Calculated properties

crystal; theory; density of states within about 0.4 eV of the Fermi level [states/eV per atom]
bcc columbium; PBEsol; 1.338